DFT results

cubic Ca2Rh2O7 (Fd-3m, No. 227) / r²SCAN / shear modulus: 80.0 GPa / Young's modulus of elasticity: 206 GPa / Poisson coefficient: 0.29 / crystal density: 5.02 g/cm^3 / bulk modulus −V(∂P/∂V): 162 GPa / universal anisotropic index: 0.15
K2ZnSnF6 (R-3) / r²SCAN / effective mass of electrons: 0.94 m_0
monoclinic Sr4Pt2Ag (Cm, No. 8) / r²SCAN / partial DOS of Sr 4d states at EF per eV and Sr atom: 0.35 / partial DOS of Pt 5d states at EF per eV and Pt atom: 0.072 / partial DOS of Ag 4d states at EF per eV and Ag atom: 0.014
orthorhombic Y2FeRh2Ir2B4 (Fmmm, No. 69) / r²SCAN / 44 component of the elastic stiffness tensor in Voigt notation: 112 GPa / 55 component of the elastic stiffness tensor in Voigt notation: 107 GPa / 66 component of the elastic stiffness tensor in Voigt notation: 113 GPa
monoclinic C7H6Cu2I2N2 (P21/c, No. 14) / r2SCAN+rVV10 shifted to the HSE06 gap / direct absorption edge (α = 1 μm⁻¹): 3.65 eV / theoretical blueshift of the absorption onset from the bandgap: 0.04 eV / direct absorption edge (α = 10 μm⁻¹): 4.49 eV / optical absorption coefficient for vertical transitions at a wavelength of 589 nm: 0.00 per μm / theoretical maximum power conversion efficiency of a 0.5 μm thick solar cell from direct absorption: 0.6 %
La2Rh4Sb3Te (P-4m2) / r²SCAN / partial DOS of Te 5p states at EF per eV and Te atom: 0.28
rhombohedral ErAu3Al7 (R-3c, No. 167) / r²SCAN / CIELAB lightness L*: 81 / CIE 1976 a* coordinate: 0.00 / CIELAB b*: 0.00 / chroma in the CIE L*a*b* colour space: 0.00
C5H11Cl2N3 (P21) / r2SCAN + spin-orbit coupling / SOC-induced valence-band spin splitting: 7 meV / conduction band spin-splitting energy: 0.00 meV
MnPd6Pt5 (Cmmm) / r²SCAN / bulk modulus B0: 211 GPa
orthorhombic Sr6CuGa (Amm2, No. 38) / r²SCAN / volume per atom: 46 Å³ per atom
orthorhombic MgNiPtO4 (Imma, No. 74) / HSE / largest sphere-integrated Ni moment magnitude: 1.71 μB
NbSi (P213) / r²SCAN / shear modulus: 84.0 GPa / Young's modulus of elasticity: 218 GPa / Poisson coefficient: 0.30 / crystal density: 6.26 g/cm^3 / bulk modulus −V(∂P/∂V): 182 GPa / universal anisotropic index: 0.22
La3RhIr2Sn3 (P-62m) / r²SCAN / average volume of lanthanum atoms by Bader partitioning: 21.0 Å3 / average volume of rhodium atoms by Bader partitioning: 21.6 Å3 / average volume of iridium atoms by Bader partitioning: 27.0 Å3 / average volume of tin atoms by Bader partitioning: 22.9 Å3
monoclinic Ni2GaSe3 (Cc, No. 9) / HSE / theoretical bandgap energy: 1.2 eV
VIrGe (P-6m2) / r²SCAN / partial DOS of V 3d states at EF per eV and V atom: 1.14 / partial DOS of Ir 5d states at EF per eV and Ir atom: 0.32 / partial DOS of Ge 4s states at EF per eV and Ge atom: 0.014 / partial DOS of Ge 4p states at EF per eV and Ge atom: 0.16
monoclinic Cs2Sc2PaS6 (C2/m, No. 12) / r2SCAN+rVV10 / 300 K effective density of valence-band states NV: 7.3e+20 cm^-3 / ΔE to next VB (same spin): 2.31 eV / depth of the opposite-spin valence-band top below the VBM: 2.23 eV